crystal & space group & case & method & remark & result & expt. \\
\hline
antifluorite Mg2C & - & ε_biax = -2.25% in the (001) plane, all other strains zero & r²SCAN & - & calculated minimum direct band gap 2.257 eV & - \\
tetragonal CSe2 & P42/mnm, #136 & P = 3 GPa & HSEsol & - & calculated minimum direct band gap 2.259 eV & - \\
trigonal Hf2CN4 & P-3m1, #164 & (0001)-plane biaxial strain: +1% & HSE & - & calculated minimum direct band gap 3.725 eV; direction-averaged hole mass m_h (harmonic mean) 1.120 m_e; mean in-plane stress (negative in compression) 3.136 GPa & - \\
YbFCl & P4/nmm & - & HSE & doubtful: two programs disagree under PBEsol; 4f levels left out & calculated minimum direct band gap 7.473 eV & - \\
CrWO6 & - & sheet & HSE & - & calculated minimum direct band gap 2.498 eV & - \\
corundum-type In2O3 & R-3c, #167 & shear strain of +4.5% between the [1-100] and [11-20] directions & HLE16 & - & calculated minimum direct band gap 2.282 eV & unstrained In2O3 (Ia-3): band gap = 2.7 eV \\
orthorhombic BiTaLi6O8 & Fmm2, #42 & -3% [010] uniaxial strain, lateral dimensions fixed & GW (G₀W₀@PBEsol) & - & calculated minimum direct band gap 4.378 eV & - \\
orthorhombic AuScBaTe3 & Cmcm, #63 & ε_biax = -2.4% in the (001) plane, all other strains zero & HSE & - & calculated minimum direct band gap 1.075 eV; strain energy 12.33 meV per atom; mean in-plane stress (negative in compression) -2.881 GPa & - \\